{"compound": "Si(111) with each topmost Si atom capped by a single OH group", "system": "band of the O-H stretch of weakly hydrogen-bonded OH bonded to Si (one mode per cell) at the reacting site after the step O-H* + MoO2Cl2 → O-MoO2Cl* + HCl, 1.2 nm² cell", "method": "rev-vdW-DF2", "remark": "an idealized termination; the product may have lower forms", "average length of the bonds undergoing the stretching vibration [Å]": 0.976}
{"compound": "N on O's site with added H near the interface of amorphous Al2O3 on β-Ga2O3(-201)", "system": "1.1 Å into the β-Ga2O3 from interface 1", "method": "HISS", "remark": "one site in one model; a metastable level in HSE06; the passivant doesn't stay bonded at the defect; includes a wider rearrangement of the stack; its depth differs with its charge; the same calculation in HSE06 missed its lab check", "(+2/+1) charge transition level above the VBM of β-Ga₂O₃ [eV]": 2.83}
{"compound": "oxidation of the Ge–Si bond in Ge(SiH₃)(OH)₂-SiH₃ (a cluster model of SiGe) by aqueous H₂O₂ in the presence of NH₃", "system": "3 further explicit waters, etchant at 1 mol/L, its parts already together, multistep oxidation", "method": "ωB97M-V/SMD//B3LYP-D4", "remark": "this method missed its lab check; the change with temperature is unreliable; ωB97M-V's barriers for Ge and SiGe are far above those from measured etch rates", "largest free energy barrier at 80 °C measured from the reactants or any preceding minimum [kJ/mol]": 59.5, "log10(k_Eyring/s⁻¹) per bond at 80 °C with 1 mol/L pre-associated etchant": 4.1}
{"compound": "SiH₃CH₃* → SiH₂CH₃* + H* elementary reaction on Si-terminated MnP-type RhSi ((011) facet, axes b < a < c) with an Rh precoverage of 20.2 per nm²", "system": "1.58 nm² cell", "method": "optB88-vdW//rev-vdW-DF2", "remark": "the same calculation in rev-vdW-DF2 missed its lab check on clean surfaces' barriers; it may split as it lands; the saddle has no imaginary mode on a rigid slab; the saddle is mainly another motion than the bond's breaking; further bonds break past the saddle", "transition-state energy relative to the adsorbed reactant [eV]": 0.02}
{"compound": "CN_ad → Cad + N_ad on the (100) surface of Rh", "method": "r2SCAN+rVV10//rev-vdW-DF2", "remark": "not checked against measurements", "reaction energy relative to isolated adsorbed species, without coadsorbate interactions [eV]": -0.61}
{"compound": "Si(OH)₃–OSiH₃ + H₃O⁺(aq) (Si–O acid hydrolysis, SiO₂ cluster model)", "system": "4 further explicit waters, etchant at 1 mol/L, an alternative to the lowest path found, associative path", "method": "r2SCAN-D4/SMD//B3LYP-D4", "remark": "this method missed its lab check; probably too high, as the hydronium must stay beside the bond", "largest free energy barrier at 25 °C measured from the reactants or any preceding minimum [kJ/mol]": 84.8}
{"compound": "diamond-cubic Ge", "system": "Al_{Ge}–S_{Ge} pair, at the measured lattice, charge 0, spin 1/2, about C3v symmetry, nucleus: Ge with 4 Ge at 2.45 Å, 3.92 Å from the atom with the most spin, mean of 6 alike", "method": "DD-PBE0 on HSE06 geometries", "remark": "the cell is far too small for this state; sensitive to the k-mesh", "local spin population from Voronoi analysis [electrons]": 0.015}
{"compound": "HfZrO₄", "space_group": "Pc", "system": "Al_{Hf}–Ta_{Hf} pair, polar orthorhombic phase, Hf and Zr in alternate (001) planes, charge -1, spin 1/2, about C1 symmetry, nucleus: Al with 6 O at 1.89 to 2.12 Å, part of the defect, 3.75 Å from the atom with the most spin", "method": "r2SCAN on HSE06 geometries", "remark": "the isotropic part lacks core polarization", "isotropic ²⁷Al HFCC [MHz]": 0.43, "axial part b of the aluminum-27 hyperfine interaction (A∥ = A_iso + 2b) [MHz]": 0.35}
{"compound": "aminated monoclinic HfO2(001), with 3.8 bridging NH2 and 3.8 bridging OH per nm²", "system": "reaction N-H* + HfCl4 → N-HfCl3* + HCl (first ligand exchange), 1.06 nm² cell", "method": "rev-vdW-DF2//r2SCAN+rVV10", "remark": "r2SCAN+rVV10 missed its lab check on barriers; other bonds change too; the path ends above the lowest product, and the step's own rise may be far lower", "overall activation energy, largest rise from any state to a later one, with desorption included [eV]": 1.98}
{"compound": "β-Si₃N₄", "system": "C_{Si} defect", "method": "DD-RSH-CAM", "Δr(C) from the lattice site, q = +1 [Å]": 0.68}
{"compound": "monoclinic Ga₂O₃", "system": "Hf_{Ga}–Oᵢ pair, charge -1, on the Ga site with 6 O at 1.94 to 2.07 Å, atom: O with 2 Ga at 1.91 to 1.92 Å, 1 Hf at 2.04 Å and 4 O at 2.28 to 2.47 Å, part of the defect", "method": "r2SCAN ΔSCF", "remark": "such values missed their lab check", "O 1s core-level binding energy shift relative to the average over O sites in the perfect crystal [eV]": -2.22, "initial-state term of ΔEB(O 1s) (reference: mean over O sites in the perfect lattice) [eV]": -2.14, "final-state contribution to the O 1s core-level shift relative to the average over O sites in the perfect crystal [eV]": -0.08}
{"compound": "GeO₂ (amorphous)", "system": "one H2 molecule, at one cell's bottleneck, in a ring of 7 Ge and 7 O atoms, centred 2.31 Å from the nearest atom of the undisturbed glass, closest contact H to O 2.49 Å", "method": "transition-state theory on r2SCAN+rVV10", "remark": "not checked against measurements; a learned potential made the glass; one of the path's saddles is unconfirmed, so the barrier may be too low; uncertain by an order of magnitude or more; a real film may be far more permeable", "common logarithm of that cell's permeation coefficient in mol/(m s Pa) for a dilute gas at 25 °C": -16.3, "common logarithm of that cell's permeation coefficient in mol/(m s Pa) for a dilute gas at 200 °C": -15.0, "common logarithm of that cell's permeation coefficient in mol/(m s Pa) for a dilute gas at 400 °C": -14.3}
{"compound": "amorphous In-Ga-O with In:Ga = 1:5", "system": "O atom (neighbours Ga at 1.85 Å (which has 4 O), Ga at 1.86 Å (4 O), In at 2.18 Å (6 O)), defect-free, quenched sample 6", "method": "HSE06 ΔSCF on r2SCAN geometries", "remark": "not checked against measurements; a learned potential made the glass", "EB(O 1s) − ⟨EB(O 1s, defect-free film)⟩ [eV]": -0.36}
{"compound": "polar Pca2₁ Hf₀.₅Zr₀.₅O₂ containing Tb on 6.25% of cation sites together with compensating O-site vacancies on 1.56% of O sites", "system": "stress-free, one quasi-random Hf15Zr15Tb2O63 cell, single domain, axis 1 the long one and 3 along the polarization as counted from fluorite", "method": "r2SCAN+rVV10", "remark": "not checked against measurements", "piezoelectric tensor component d33 [pm/V]": -2.6, "piezoelectric tensor component d31 [pm/V]": -1.7, "piezoelectric tensor component d32 [pm/V]": -2.8, "piezoelectric tensor component d15 [pm/V]": -2.3, "piezoelectric tensor component d24 [pm/V]": 7.5, "effective piezoelectric coefficient d33,f of a clamped film along c [pm/V]": -4.04}
{"compound": "Ni(CH₂CHCH₂)₂(g) + 12 N₂O(g) → Ni(s) + 6 CO₂(g) + 5 H₂(g) + 12 N₂(g)", "method": "rev-vdW-DF2", "remark": "this method missed its lab check, putting depositions too far uphill", "E_elec(products) − E_elec(reactants) [eV]": -27.84, "reaction free energy at 200 °C with each gas at 1 bar [eV]": -35.61, "reaction free energy at 300 °C with each gas at 1 bar [eV]": -36.95, "reaction free energy at 400 °C with each gas at 1 bar [eV]": -38.32}
{"compound": "stibnite Sb2S3", "space_group": "Pnma", "system": "Bi on S's site, on the 4c site with 3 Sb neighbours at a mean 2.75 Å", "method": "HSE", "remark": "a charge may not be stable; not checked against measurements", "most positive stable charge [e]": 7}
{"compound": "single Co adatom on the Cu_0.75Ir_0.25 top layer of Cu(100)", "method": "GGA-PBEsol", "remark": "not checked against measurements; the adatom is partly embedded, or the surface buckles under it; probably depends on the cell's size; the added element's arrangement is assumed", "barrier for replacement of a surface-layer atom by the adatom (exchange process) [eV]": 0.483}
{"compound": "zircon-type ZrSiO₄", "system": "F_{O}–Y_{Zr} pair, charge +1, spin 1/2, about C1 symmetry, nucleus: Si with 4 O at 1.60 to 1.67 Å, 1.67 Å from the atom with the most spin", "method": "DD-PBE0 on HSE06 geometries", "local spin population from Voronoi analysis [electrons]": -0.009}
{"compound": "amorphous InGaZnO_x (In/Ga/Zn molar ratio 4/2/3)", "system": "O atom (of those within 4 Å) whose 1s level changes most at an O vacancy holding one H (charge -1; with two electrons trapped on metals)", "method": "LAK ΔSCF on r2SCAN geometries", "remark": "not checked against measurements; a learned potential made the glass; without the cell's charged background, about 0.2 eV higher per unit of positive charge; most sites may ionize in a larger cell; some sites include a lasting rearrangement of the glass; most sites are probably less stable than at charge +1", "O 1s BE shift vs. the defect-free film's O mean (average of 23 sites) [eV]": -0.50, "O 1s binding energy minus its mean over O atoms in the defect-free film, lowest of 23 sites [eV]": -1.75, "O 1s chemical shift with respect to the average O 1s binding energy in the defect-free film, highest of 23 sites [eV]": 0.60, "average O 1s binding energy shift of the 3 O atoms coordinated by 2 In, 1 Ga and 1 Zn, with respect to the O average in the defect-free film [eV]": -0.21, "ΔEB(O 1s) relative to the O average in the defect-free film (mean of the 5 sites coordinated to 3 In) [eV]": -0.96, "average O 1s binding energy shift of the 3 O atoms coordinated by 1 In, 1 Ga and 1 Zn, with respect to the O average in the defect-free film [eV]": -0.50}
{"compound": "amorphous In-Zn-O with In:Zn = 1:1", "system": "Zn atom (bonded to 3 O; to 4 O without the defect; 1.94 Å from the defect) at an O vacancy with one H 2.0 Å away (charge -1; as H on metal; the missing O was bonded to 1 In and 3 Zn; the metals nearest to the vacant site are In at 1.6 Å, Zn at 1.9 Å, Zn at 2.1 Å, Zn at 2.6 Å and Zn at 3.3 Å)", "method": "r²SCAN", "remark": "not checked against measurements; a learned potential made the glass; it may ionize in a larger cell; metals trap two of the electrons, and in HSE06 such forms are almost never as stable as charge +1; without the cell's charged background, about 0.2 eV higher per unit of positive charge; with the core hole its sign may differ", "Zn 1s binding energy shift in the initial-state approximation, relative to the Zn mean in the pristine film [eV]": 0.65, "initial-state zinc 1s core-electron binding energy minus that of the same atom without the defect [eV]": 0.63}
{"compound": "bare rutile TiO2(110)", "system": "Zn atom (in C2H5Zn; bonded to C, and to 2 O of the surface) of the adsorbed product of the step ZnEt2 → ZnEt* + Et*, coverage 0.87 per nm²", "method": "r2SCAN+rVV10", "remark": "the product may have lower forms", "r(Zn-C) [Å]": 1.93, "min. Zn-O bond length (to surface) [Å]": 1.94, "longest Zn–O bond length to the surface [Å]": 2.16, "height above the topmost non-hydrogen atom of the adsorbate-free surface [Å]": 1.1}
{"compound": "aqueous-phase reaction of NH₂O⁻ with the hydrogen-terminated Si10 cage that cleaves the SiH₂-Si bond at an edge site representing the (100) surface", "system": "3 further explicit waters, etchant at 1 mol/L, associative path", "method": "LC-ωPBE-D3(BJ)/SMD//B3LYP-D4", "remark": "this method missed its lab check; no saddle was found, so a constrained structure stands in for it; in ωB97M-V/SMD it lies below a neighboring minimum, so is no barrier from that side", "Gibbs energy of the third activated complex (Si-O bond forming) minus the summed Gibbs energies of the individual reactants at 25 °C [kJ/mol]": 68.1}
{"compound": "amorphous Ga-Zn-O with Ga:Zn = 2:1", "system": "O atom (bonded to 2 Ga and 1 Zn; 3.55 Å from the defect) at interstitial H (charge -1; as H on metal; nearest metals Ga at 1.6 Å, Ga at 2.5 Å, Zn at 2.6 Å, Ga at 2.9 Å and Ga at 3.1 Å)", "method": "r²SCAN", "remark": "such values missed their lab check; a learned potential made the glass; usually not the lowest form at this charge; the sign means little, as η is near 1", "nuclear quadrupole coupling constant C_Q of ¹⁷O [MHz]": 4.45, "asymmetry parameter of the nuclear quadrupole interaction": 0.94}
{"compound": "Mo", "space_group": "Im3̄m", "system": "random distribution of Cl on the Mo sublattice, 3.0 per 100 lattice sites", "method": "r2SCAN on PBEsol geometries", "rough proportion of the projected density of states (PDOS) at the Fermi energy due to molybdenum [%]": 99, "rough proportion of the projected density of states (PDOS) at the Fermi energy due to chlorine [%]": 1}
{"compound": "(101) surface of α-cristobalite SiO₂ with 4.9 Q³ silanols/nm²", "system": "loss peak (mostly the O-H stretch of OH bonded to Hf; the higher in wavenumber of 2 such) in the infrared difference spectrum (after less before, reacting groups only, field normal to the surface, 20 cm-1 line width) of the step Hf-O-H* + Hf(NMe2)4 → Hf-O-Hf(NMe2)3* + HNMe2 (earlier: HfCl4 binds at O-H and loses Cl as HCl, then H2O replaces the grafted group's Cl with OH, releasing HCl (three times)), 1.6 nm² cell", "method": "r2SCAN+rVV10", "remark": "not checked against measurements; the product may have lower forms", "IR band strength lost per cell, taken as that of one line with the same peak amplitude [km/mol]": 100}
{"compound": "α-Al2O3", "space_group": "R-3c", "system": "Ca on Al's site next to Zn on Al's site, charge -1, spin 1/2, about C1 symmetry, nucleus: O with 3 Al at 1.85 to 1.97 Å, with the most spin", "method": "HSE", "¹⁷O HFC principal value Aii (lowest in magnitude) [MHz]": 15.7, "intermediate-magnitude principal value of the ¹⁷O hyperfine tensor [MHz]": 16.0, "oxygen-17 hyperfine interaction tensor eigenvalue farthest from zero [MHz]": -227, "core-polarisation term of the isotropic ¹⁷O HFCC [MHz]": 68.1}
{"compound": "amorphous Ga-Zn-O with Ga:Zn = 1:1", "system": "Ga atom (bonded to 4 O at 1.81 to 1.87 Å), defect-free, quenched sample 6", "method": "r2SCAN with semicore states", "remark": "such values missed their lab check; a learned potential made the glass", "nuclear quadrupole coupling constant C_Q of ⁷¹Ga [MHz]": 14.8}
{"compound": "cubic Y2O3", "space_group": "Ia-3", "system": "Cu on Y's site, on the Y site with 6 O neighbours at a mean 2.28 Å, net spin 2 μB at charge +2 and 1 μB at charge +1", "method": "HISS", "remark": "the same atoms are lower as another defect; the host itself traps this carrier about as well; this method missed its lab check", "transition level ε(+2/+1) measured from the VBM [eV]": 0.98, "transition level ε(+2/+1) measured down from the CBM [eV]": 5.44}
{"compound": "O absorbed interstitially beneath the Si-terminated (021) surface of C49 TiSi₂", "system": "axes a < c < b, the most weakly bound atom of an adsorbed layer of 4.9 O atoms/nm² (4 per cell), with the others left on the surface, most stable site 2.37 to 4.73 Å deep", "method": "r2SCAN+rVV10 on rescaled rev-vdW-DF2 geometries", "remark": "the same calculation in rev-vdW-DF2 missed its lab check on pure metals; the real surface would probably be partly covered by its own adatoms", "energy difference ΔE with respect to O at the surface adsorption site [eV]": 3.35}
{"compound": "the reaction Si2Cl6* → SiCl2SiCl3* + Cl* on Si-terminated NbSi2(10-12) precovered with 3.3 N(CH3)2 per nm²", "system": "1.53 nm² cell", "method": "rev-vdW-DF2", "remark": "this method missed its lab check on clean surfaces' barriers; the layer rearranges into a higher form than its reference, and a lower one may exist; the search may have missed a lower arrangement of the layer; getting through the layer probably has a higher barrier", "transition-state energy relative to the gas-phase reactant [eV]": -0.54}
{"compound": "CaMgSi₂O₆ (amorphous)", "system": "reaction Si-O + HF → Si-F + H-O of one molecule with one Si-O bond, at one 1.6 Å bond picked as typical, with the attacked Si bonded to 4 O, and the leaving O to 1 Si, 1 Mg and 1 Ca at angles of 118° and 144° to the bond", "method": "r2SCAN+rVV10", "remark": "a learned potential made the glass; other bonds change too; the molecule splits at another bond first", "zero-point vibrational energy correction to the reaction energy (isolated molecule and bare glass as reactants) [eV]": 0.12}
{"compound": "Pt(111) (clean surface)", "system": "N atom (in C6H18N3Si; bonded to 2 C and Si, and to Pt of the surface; one of 2 alike) of reacted SiH(NMe2)3 (split into C6H18N3Si (on Pt) and H (on Pt)), coverage 0.94 per nm²", "method": "RPBE ΔSCF on r2SCAN+rVV10 geometries", "remark": "not checked against measurements; other products may be lower", "work-function-corrected N 1s BE shift (adsorbate-free surface Φ added) relative to N coordinated to 2 C and one Si in tris(dimethylamino)silane (TDMAS) vapor [eV]": 0.83}